DFT results

formula  space group  case  functional  electron effective mass [electron masses]
monoclinic Li7AgO4  P2/m, #10  -  WC  0.67
monoclinic HfMg4SiO8  C2/m, #12  -2% uniaxial strain along [010]  PBE  0.43